formula & space group & functional & result \\
\hline
ScO$_2$H & #36 & HSE06 with spin-orbit coupling & valley splitting at the valence band maximum (HSE06) 0.000 meV \\
AuSbTe & #29 & HSE06 with spin-orbit coupling & valley splitting at the valence band maximum (HSE06) 0.000 meV; E$_g$^dir − E$_g$ (HSE06+SOC) 0.13 eV \\
SnHgTl$_2$Se$_4$ & #121 & HSE06 with spin-orbit coupling & valley splitting at the valence band maximum (HSE06) 0.000 meV \\
Li$_2$Te & #227 & HSE06 with spin-orbit coupling & valley splitting at the valence band maximum (HSE06) 0.000 meV; E$_g$^dir − E$_g$ (HSE06+SOC) 0.00 eV \\
NaLa(SO$_4$)$_2$·H$_2$O & #152 & HSE06 with spin-orbit coupling & valley splitting at the valence band maximum (HSE06) 0.000 meV \\
Ba5Sb2Te5F6 & Cm & HSE06 with spin-orbit coupling & valley splitting at the valence band maximum (HSE06) 0.000 meV; E$_g$^dir − E$_g$ (HSE06+SOC) 0.22 eV \\
SnBrF & Aem2 & HSE06 with spin-orbit coupling & valley splitting at the valence band maximum (HSE06) 82 meV; E$_g$^dir − E$_g$ (HSE06+SOC) 0.28 eV \\